Computed values

crystal	case	functional	remark	outward kinetic energy left to the Zn once it has escaped (estimated after a recoil of 13.34 eV) [eV]
reconstructed OH-terminated amorphous InGaZnO4 surface after OH-to-Br exchange at 3.4 nm⁻²	recoil ejection of Zn from the surface, kick along the outward normal to the Zn atom, which has 3 Zn-O and 1 Zn-Br bonds to the surface and lies 1.80 Å below the highest atom, 1.16 nm² cell at 0 K	r2SCAN molecular dynamics	not checked against measurements; a learned potential made the glass	0.04